Calculations on TaVB4 (P6/mmm) (1 + 1 superlattice) with HSE yield a density of states within about 0.4 eV of the Fermi level of 0.301 states/eV per atom. Calculations on Pd₃Al (I4/mcm) with WC yield a density of states within about 0.4 eV of the Fermi level of 0.573 states/eV per atom.